First-principles data

Q: What does DFT (PBE) give for rutile-type ZrO2 (space group P42/mnm) (+3.6% biaxial strain in the (001) plane)?
A: The min. optical phonon freq. at Γ (imag. as negative) is 112.1 cm-1.

Task: estimate the PET-OMat-S (machine-learned potential) result for monoclinic Ca2Ti2MnO8 (space group C2/m, No. 12) ((001) plane strained biaxially by +1%).
Answer: min. optical phonon freq. at Γ (imag. as negative) 70.23 cm-1